Calculated properties

Within PBE+D3(BJ), a neutral Sb vacancy (5-fold site) in BiSbS$_3$ in Cm (30-atom supercell, elemental reference states) is found to have an E$_f$ of 1.73 eV.

Neutral Na on the Li site in Na$_2$LiSbO$_4$ in P$\bar{6}$m2 (-1% biaxial epitaxial strain on (0001) (ordered-phase indexing), 32-atom simulation cell, elemental phases as reference) was studied in SevenNet-0 (machine-learned potential), where its E$_f$ equals 0.83 eV.

Within revPBE+D3(BJ), neutral In on the P site in InGaPSb in Pmm2 (32-atom supercell, elemental reference states) (remark: doubtful: it includes the strain energy of another functional's geometry) is found to have an E$_f$ of 1.51 eV.

Within PET-OMat-S (machine-learned potential), a neutral Si self-interstitial in Mg$_6$SiGe$_2$ in Immm (36-atom supercell, elemental reference states) is found to have an E$_f$ of 2.06 eV.

A neutral Mn vacancy (site 2 of 2) in MnCr$_2$O$_4$ in F$\bar{4}$3m (28-atom supercell, elemental reference states) was studied in r²SCAN, where its E$_f$ equals 4.45 eV.

P_Ga⁰ in monoclinic InGaAl₂P₄ in Pm (32-atom supercell, elemental reference states) was studied in PBE (remark: doubtful: it includes the strain energy of another functional's geometry), where its E$_f$ equals 2.47 eV.

Within PBEsol, a neutral Hf vacancy (site 1 of 2) in Al$_4$Hf$_3$C$_6$ in R$\bar{3}$m (52-atom supercell, elemental reference states) is found to have an E$_f$ of 8.99 eV.

Within PBE, a neutral Sb vacancy in Al$_3$AsSb$_2$ in Cm (-1% biaxial (001) strain, 30-atom supercell, elemental reference states) (remark: doubtful) is found to have an E$_f$ of 3.13 eV.